Simulation summary

Q: What does DFT-r2SCAN give for Cu3ZnF7 (R3m) (remark: has imaginary modes; may be too low, without LO-TO splitting)?
A: The largest phonon frequency in the Brillouin zone is 571 cm-1.

Task: estimate the DFT-r2SCAN result for zircon-type samarium arsenate.
Answer: largest phonon frequency in the Brillouin zone 931 cm-1, frequency of the uppermost LO branch as q → 0 927 cm-1, average phonon frequency ⟨ω⟩ 384 cm-1, first-moment Debye temperature 737 K, largest gap in the phonon spectrum 265 cm-1 and zero-point energy (ZPE) 71.5 meV/atom

Q: What does DFT-r2SCAN give for O$_{8}$Sn$_{3}$Zn$_{2}$ (C2/m, No. 12)?
A: The largest phonon frequency in the Brillouin zone is 669 cm-1, the frequency of the uppermost LO branch as q → 0 is 669 cm-1, the average phonon frequency ⟨ω⟩ is 360 cm-1, the first-moment Debye temperature is 690 K, the largest gap in the phonon spectrum is 0 cm-1 and the zero-point energy (ZPE) is 66.9 meV/atom.

Q: What does DFT-r2SCAN give for Li$_{5}$NbO$_{5}$ (C2/c, No. 15)?
A: The largest phonon frequency in the Brillouin zone is 845 cm-1, the frequency of the uppermost LO branch as q → 0 is 845 cm-1, the average phonon frequency ⟨ω⟩ is 398 cm-1, the first-moment Debye temperature is 763 K, the largest gap in the phonon spectrum is 0 cm-1 and the zero-point energy (ZPE) is 73.9 meV/atom.